Simulation summary

At the LDA level, the (010) Se₂SiO₆ surface (P2₁/c, monoclinic) (6.5 Å film) shows a specific surface energy of 1.2 J m⁻².
At the LDA level, the (111) NaTl-type LiZn surface (Fd3̄m, cubic) (10.5 Å film) (remark: doubtful: it includes the strain energy of another functional's geometry) shows a specific surface energy of 1.6 J m⁻².
At the PBE level, the (110) Hf₆C₅ surface (C2/m, monoclinic) (9.4 Å film) shows a specific surface energy of 2.7 J m⁻².
According to LDA, the (112̄0) Al₅P₃As₂ surface (R3m, rhombohedral) (7.9 Å film) (remark: doubtful: it includes the strain energy of another functional's geometry) has a specific surface energy of 1.0 J m⁻².